First-principles data

Formula & Space group & System & Method & Remark & Result \\
\hline
InP(110) surface carrying 8.2 adsorbed chlorine atoms per nm², with no adsorbates beforehand & - & 1.47 nm² slab cell & rev-vdW-DF2//r²SCAN+rVV10 & a rebuilt layer, which a real surface needn't reach; r2SCAN+rVV10 missed its lab check on level shifts & shift of the vacuum level from the unmodified surface, relative to the potential deep in the slab 1.53 eV \\
non-crystalline SiO$_{2}$ with 4.1 surface OH groups per square nanometer & - & reaction [C4H9O3P]H* + HfCl4 → [C4H9O3P]HfCl3* + HCl at a full inhibitor layer of butylphosphonic acid (bound by BuPO3H2 + OH* → PC4H10O3* + H2O; 3.4 per nm²), less one molecule per cell,, in-plane cell area 1.45 nm² & optB88-vdW//r²SCAN+rVV10 & not checked against measurements; from a constrained structure, not a true saddle; one patch of a glass that a learned potential made; the constraint may raise the top; the products lie above the transition state; the slab has a lower form & ΔE$_{TS}$ (vs. separated reactants) -1.96 eV \\
w-CoO(0001) with a bridging OH density of 5.7 × 10¹⁴ cm⁻² (Co native oxide model) & - & reaction Ru(EtCp)2 → C14H17Ru* + H* (by C-H scission, and then H2O leaves to the gas; Ru(EtCp)2 = bis(ethylcyclopentadienyl)ruthenium) at a full inhibitor layer of acetic acid (bound by AcOH + OH* → C2H3O2* + H2O; 5.7 per nm²), less one molecule per cell,, 1.40 nm² surface unit cell, gas-phase pressure of 10 Pa & transition-state theory on r²SCAN+rVV10 & not checked against measurements; with estimated vibrations & log10[k$_{des}$(product) (s⁻¹)] at 250 °C 5.4; base-10 logarithm of the reactive sticking coefficient, 250 °C -19.5 \\
Gd/Nb co-doped tetragonal HfO$_{2}$ (P42/nmc) with 3.12% Gd and 3.12% Nb on the cation sites & - & σ = 0, single SQS configuration, Hf$_{30}$GdNbO$_{64}$ & HSE06 on r²SCAN+rVV10 geometries & not checked against measurements; 4f levels left out & highest occupied energy level vs. that of the polar Pca2_1 polymorph, aligned on the anions -0.15 eV; CBO with respect to the polar Pca21 phase, aligned at the anions 0.19 eV \\
N$_{2}$* on Mo(111) & - & - & detailed balance with unit sticking on optB88-vdW//rev-vdW-DF2 & the same calculation in rev-vdW-DF2 missed its lab check on binding energies & desorption rate constant at 200 °C, log10(k/s⁻¹) 3.2; desorption rate constant at 300 °C, log10(k/s⁻¹) 5.4; desorption rate constant at 400 °C, log10(k/s⁻¹) 7.0 \\
Si dangling bond (backed by two Si and one O) with P in place of the Si near the interface of Al2O3 on Si(001) & - & in the silicon layer, 0.6 Å away from interface 2 with Al$_{2}$O$_{3}$, bottom (001) face & DFT-r2SCAN & one site in one model; shallow levels aren't counted & energetically favored charge state with E$_{F}$ at the VBM of silicon -1 e; stable charge q with the Fermi energy at the bottom of the Si conduction band -2 e \\
Cu(111) (clean surface) & - & reaction [CH3S]* + Ru(EtCp)2 → EtCp* + [CH3S]Ru(EtCp) (Ru(EtCp)2 = bis(ethylcyclopentadienyl)ruthenium) at a full inhibitor layer of methanethiol (bound by MeSH → CH3S* + ½ H2; 6.1 per nm²), less one molecule per cell,, in-plane cell area 1.48 nm² & rev-vdW-DF2//r²SCAN+rVV10 & not checked against measurements & reaction energy including product desorption, relative to the separated reactants 2.71 eV \\
Ti at the fcc Rh Σ7 (321)[$\bar{1}$11] symmetric tilt GB & - & solute replacing Rh at 1.9 Å from the GB plane, coverage of 1 atom per 0.81 nm² & DFT-r2SCAN & this method missed its lab check & energy of the segregated solute minus that of the solute on a substitutional site in bulk Rh -0.02 eV \\
monoclinic hafnia & P2$_{1}$/c, no. 14 & Sn incorporated on the Hf sublattice, total magnetic moment 0 μB for q = 0 and 1 μB for q = -1 & HISS & one charge is never the lowest (negative U); from an extrapolated curve; such values missed their lab check & ΔE$_{rel}$ at q = -1, initial geometry q = 0 1.28 eV; Huang–Rhys factor for lattice relaxation after the charge-state change 0 → -1, evaluated in charge state -1 27 \\
amorphous In-Zn oxide (In:Zn = 1:3) & - & O atom (bonded to 4 Zn; 2.67 Å from the defect) at an O vacancy holding one H (charge +1; as H on metal; the missing O was bonded to 2 In and 2 Zn; nearest metals Zn at 1.8 Å, In at 2.2 Å, In at 2.4 Å, Zn at 2.6 Å and Zn at 3.0 Å) & HSE06 on r²SCAN geometries & such values missed their lab check; a learned potential made the glass & nuclear quadrupole coupling constant C_Q of ¹⁷O -2.76 MHz \\
gas-phase reaction TiCl3(OEt) → TiCl3(OH) + C2H4 & - & - & r²SCAN-D4//PBE0-D3(BJ) & not checked against measurements & enthalpy of activation at 298 K (one step) 222.4 kJ/mol \\
AlN(0001) fully covered by NH$_{2}$ and NH$_{3}$ in a 3:1 ratio, one per top Al site & - & reaction N-H* + Hf(NEtMe)4 → N-Hf(NEtMe)3* + HNEtMe (Hf(NEtMe)4 = tetrakis(ethylmethylamido)hafnium), in-plane cell area 1.00 nm² & ωB97M-V//r²SCAN+rVV10 & r2SCAN+rVV10 missed its lab check on barriers; crowded by its periodic images; the polar slab has an unscreened field & ΔE‡ (from the adsorbed state) 1.02 eV; ΔE$_{TS}$ (vs. separated reactants) -0.11 eV \\
lutetium-doped wurtzite AlN (33.3% of cation sites) & - & (0001) monodomain film, in-plane biaxial strain -3%, a single quasi-random Al$_{32}$Lu$_{16}$N$_{48}$ configuration & DFT (LDA) & not checked against measurements & elastic modulus C11 300 GPa; elastic modulus C12 159 GPa; elastic modulus C13 140 GPa; elastic modulus C33 286 GPa; elastic modulus C44 62 GPa \\
[MoO$_{2}$(C$_{2}$HO$_{4}$)$_{2}$(H$_{2}$O)$_{2}$]⁰(aq) & - & distorted octahedral, singlet, ligand bound by 2 carboxyl O, protonated at carboxyl O ×2; ligand, in any protonation state: oxalate & B3LYP-D4/C-PCM with no outer waters & - & maximum harmonic frequency ω$_{max}$ 3824 cm^-1 \\
*CH$_{2}$CC + *O → *CHCC + *OH on Ni(111) & - & - & harmonic transition-state theory on RPBE//rev-vdW-DF2 & - & log10 k$_{fwd}$ (s⁻¹ per site, unit coverages) at 200 °C -0.3; log10 k$_{fwd}$ (s⁻¹ per site, unit coverages) at 300 °C 2.1; log10 k$_{fwd}$ (s⁻¹ per site, unit coverages) at 400 °C 3.7; log10 of the reverse reaction rate per site in s⁻¹ at unit coverages and 300 °C 6.2 \\
interstitial oxygen in amorphous indium gallium zinc oxide (In:Ga:Zn = 5:1:6) & - & site-averaged & HSE06 (relaxed in HSE06) & a learned potential made the glass; not checked against measurements, and a related check on crystals missed & E$_{CBM}$ - E(0/−) 0.30 eV; E$_{CBM}$ - E(−/2−) 1.14 eV; E(0/2−) - E$_{VBM}$ 1.50 eV; E(0/−) - E$_{VBM}$ 1.93 eV; E(−/2−) - E$_{VBM}$ 1.08 eV \\
amorphous In-Ga-Zn oxide (In:Ga:Zn = 3:1:1) & - & In atom (neighbours O at 2.06, 2.10, 2.12, 2.17 and 2.30 Å; nearest metal In at 3.23 Å; 4.41 Å from the defect) at an O vacancy (charge +1; the missing O was bonded to 3 In and 1 Ga; nearest metals In at 1.9 Å, Ga at 2.0 Å, In at 2.7 Å, In at 2.7 Å and In at 3.6 Å) & LAK on r²SCAN geometries & a learned potential made the glass; this form is never the stable one in HSE06 & local s spin magnetization inside the PAW sphere 0.004 electrons; n$_{p}$↑ − n$_{p}$↓ within the atomic PAW sphere 0.003 electrons; d-projected spin population within the atomic PAW sphere 0.001 electrons \\
H-terminated Si(110) (one H per surface Si atom) & - & etch step (*Si)(*SiH)2SiH + HF(g) → (*Si)(*SiH)2SiF + H2(g) (HF replacing H), A$_{cell}$ = 1.25 nm² & transition-state theory on HSE06-D3(BJ)//r²SCAN+rVV10 & r2SCAN+rVV10 missed its lab check on barriers & log₁₀ of the barrier-crossing rate (s⁻¹ per free site) from the gas phase at 25 °C and 1 Torr -19.3; log₁₀ of the barrier-crossing rate (s⁻¹ per free site) from the gas phase at 250 °C and 1 Torr -9.6; log₁₀ of the barrier-crossing rate (s⁻¹ per free site) from the gas phase at 600 °C and 1 Torr -4.3; log10 of the elementary-step rate constant in s⁻¹ from the adsorbed state at T = 25 °C -12.5 \\
initially bare wurtzite ZnO(10-10), after replacing 8.9 O per nm² by S & - & 1.34 nm² cell & r²SCAN+rVV10 & a rebuilt layer, which a real surface needn't reach; from a provisional projection & mean ICOHP of the intact Zn–O back bonds before modification, for surface Zn bonded to 1 S of the added atoms -2.04 eV; post-modification mean ICOHP of surviving back bonds to O at surface Zn bonded to 1 added S -2.02 eV \\
2H-tungsten diselenide & P6$_{3}$/mmc, no. 194 & interstitial C atom & r²SCAN+rVV10 & - & QTAIM charge of the C atom with the defect in the +1 charge state -1.16 e; QTAIM charge of the C atom with the defect in the 0 charge state -1.15 e; QTAIM charge of the C atom with the defect in the -1 charge state -1.19 e; QTAIM charge of the C atom with the defect in the -2 charge state -1.17 e \\
Cu on W's site in amorphous W64B20N16 & - & mean over sites & DFT-r2SCAN & not checked against measurements; a learned potential made the glass; only 2 sites gave a value; sites were chosen for an easy hop of the host's atom & defect-pair binding energy with a neighbouring V_W (positive: attractive, negative: repulsive) 0.14 eV; E$_{m}$ (hop into adjacent W vacancy) 0.34 eV; E$_{a}$(vacancy hop) − E$_{a}$(W self-hop), from barrier difference minus vacancy binding -0.60 eV \\
adsorbed SiCl$_{3}$OCH$_{3}$ on Si-terminated TaSi$_{2}$(10$\bar{1}$2) & - & - & r²SCAN+rVV10//rev-vdW-DF2 & the same calculation in rev-vdW-DF2 missed its lab check on binding energies & ΔG of adsorption at 200 °C and a pressure of 10 Pa, harmonic adsorbate model 0.77 eV; ΔG of adsorption at 300 °C and a pressure of 10 Pa, harmonic adsorbate model 1.03 eV; ΔG of adsorption at 400 °C and a pressure of 10 Pa, harmonic adsorbate model 1.28 eV \\
decomposition of adsorbed Ti(cyclo[CCHCHCHCHCH])(C$_{6}$H$_{6}$) to adsorbed Ti(C$_{6}$H$_{6}$) and adsorbed cyclo[CCHCHCHCHCH] on the N/Ti termination of TiN(100) & - & - & rev-vdW-DF2 & - & transition-state Ti–C bond length for the bond being broken 4.32 Å; imaginary frequency of the transition state (magnitude, rigid slab) 51 cm^-1; q$_{ads}$(TS), net Bader charge -0.08 e; ZPE difference between transition state and initial state -0.01 eV \\
scission of surface-bound Ir(CH$_{2}$CHCH$_{2}$)(CO) into surface-bound Ir(CO) and CH$_{2}$CHCH$_{2}$ on Ir(111) & - & - & r²SCAN+rVV10//rev-vdW-DF2 & the same calculation in rev-vdW-DF2 missed its lab check & activation energy (E$_{a}$) relative to the adsorbed reactant state 0.61 eV \\
cyclo[CH2CH2CH2CHCHCH] adsorbed on Al-terminated RuAl(100) & - & - & RPBE//rev-vdW-DF2 & the same calculation in rev-vdW-DF2 missed its lab check & formation energy relative to CH$_{4}$(g) and H$_{2}$(g) 6.20 eV \\
one Sc atom on free-standing monolayer 1H-WSe2 with one Se vacancy in the upper face & - & where it lands from above & r²SCAN+rVV10 & - & Bader charge of Sc 1.39 e; Sc magnetic moment (Hirshfeld) 0.32 μ_B; total magnetisation 1 μ_B; shortest Sc-W distance 2.74 Å; shortest Sc-Se distance 2.93 Å \\
polar orthorhombic (Pca21) ZrO2 with uncompensated vacancies on 6.25% of the O sites & - & stress-free, Zr32O60 cell, uniform polarization reversal through the tetragonal structure & DFT-r2SCAN & not checked against measurements; probably an upper bound & switching barrier E$_{b}$ 40.8 meV per formula unit \\
*SiBrN(CH$_{3}$)$_{2}$ → *N(CH$_{3}$)$_{2}$ + *SiBr on the Si-terminated (111) facet of C54-TiSi$_{2}$ & - & - & harmonic transition-state theory on r²SCAN+rVV10//rev-vdW-DF2 & the same calculation in rev-vdW-DF2 missed its lab check on barriers & log10 of the forward rate coefficient in s⁻¹ at 200 °C 6.2; log10 of the forward rate coefficient in s⁻¹ at 300 °C 7.3; log10 of the forward rate coefficient in s⁻¹ at 400 °C 8.1 \\
amorphous InGaZnO4 of low density (4.75 g/cm³) & - & O atom (bonded to 1 In and 2 Ga at 1.82 to 2.09 Å) (the higher in coupling of 2 such), defect-free, quenched sample 3 & r²SCAN with semicore states & such values missed their lab check; a learned potential made the glass & nuclear quadrupole coupling constant C_Q of ¹⁷O 5.27 MHz \\
the gas-phase dissociative ionization e⁻ + TiCl2(NH2) → TiCl2 + NH2⁺ + 2 e⁻ & - & - & ωB97M-V//ωB97X-D3(BJ) & not checked against measurements & 0 K thermochemical threshold energy 14.90 eV \\
formation of the Cl⁺ fragment ion from gaseous CrCl$_{4}$⁺ by neutral loss of CrCl$_{3}$ & - & - & ωB97M-V//ωB97X-D3(BJ) & not checked against measurements; unsure, as CCSD(T) disagrees & dissociation energy (T = 0 K) 4.65 eV \\
Si–C bond cleavage in the SiC or SiCO cluster model SiF$_{3}$-CH(SiH$_{3}$)$_{2}$ by OH⁻ in aqueous solution & - & 3 additional explicit water molecules, 1 M etchant, associative mechanism & PBE0-D3(BJ)/SMD//B3LYP-D4 & this method missed its lab check & G$_{rel}$ of the reactant complex (RC) at 25 °C, with the infinitely separated reactants set to zero 33.7 kJ/mol; G(first intermediate, adduct) − G(separated reactants) at 25 °C -54.8 kJ/mol; Gibbs energy of the second transition state relative to the separated reactants (Si-C breaks, 25 °C) 66.5 kJ/mol; ΔG of the second intermediate vs. separated reactants (bond broken, new group bound to the center, 25 °C) 39.3 kJ/mol; Gibbs free energy change from the separated reactants to the product complex at 25 °C -129.9 kJ/mol \\